| crystal | symmetry | case | functional | remark | theoretical band gap [eV] | experimental value |
|---|---|---|---|---|---|---|
| delta-WN | P-6m2 | - | TPSS | - | 0.0 | - |
| ZrAl2SrO6 | R32 | using the BaAl2ZrO6 cell parameters | WC | - | 3.5 | - |
| ZrSSe | Pmn21 | - | LDA (VWN) | - | 0.6 | ZrSSe (P-3m1): band gap = 1.46 eV (single crystal, n-type, approximate) |
| InGaBi2 | Fdd2 | - | GGA-PBEsol | - | 0.0 | - |
| Cu | R-3m | - | HSE03+SOC | - | 0.0 | Cu (Fm-3m): band gap = 0 eV (a metal, no gap) |
| Sr2Pt4SnGeSi2 | P-4m2 | at 4 GPa | TASK | - | 0.0 | - |
| wolframite-type NbFeO4 | - | (001) in-plane biaxial strain of +2% | LDA+U | - | 1.7 | unstrained NbFeO4 (monoclinic, P2/c): optical gap = 2.04 eV (powder, diffuse reflectance) |
| AlCo2Si2 | P-3m1 | (0001)-plane biaxial strain: -3%, cell clamped out of plane | GGA-PBEsol | - | 0.0 | - |
| MnLaGe | P4/nmm | +1% strain applied along the [001] axis | PBEsol+DMFT | - | 0.0 | - |
| TiZr2HfO8 | C222 | (010) in-plane biaxial strain of +3% | DSH | - | 5.5 | - |
| SnMnCu2S4 | Fmm2 | - | GGA-PBEsol | - | 0.0 | SnMnCu2S4 (stannite, I-42m): band gap = 1.59 eV (direct) |
| Co9AgCu2 | P-1 | -0.5% biaxial strain in the (001) plane | GGA-PBEsol | - | 0.0 | - |
| HgMgNa2F6 | R3 | ordered R3 structure with 100% unlike-atom pairs | HSE | - | 5.0 | - |
| C18H4Cl4As4S4 | P-1 | - | HSE06+D3(BJ) | - | 1.6 | - |
| WRu2Zn | Fm-3m | - | HSEsol | - | 0.0 | - |
| KBrCl6 | C2/m | +1.5% shear deformation between [100] and [010] | revPBE0 | doubtful: the step to a band edge, which was taken from another method's bands, may not hold here | 4.1 | - |